DFT results

Within r2SCAN meta-GGA, ScMgB [R-3m, #166] is found to have a CIELAB lightness of 83, a CIE 1976 a* coordinate of -4, a CIELAB yellow-blue coordinate b* of 6 and a metric chroma C*ab of 8. ScZrRhPd [F-43m, #216] was studied in r2SCAN meta-GGA, where its CIELAB lightness equals 70, its CIE 1976 a* coordinate equals 5, its CIELAB yellow-blue coordinate b* equals 16 and its metric chroma C*ab equals 16.